Calculated properties

Hf2SnO6 (P-3m1) by r²SCAN => calculated band gap 3.2 eV